First-principles data

When Ca2GeMgO in No. 74 is calculated with HSE06, the theoretical band gap is 0.00 eV.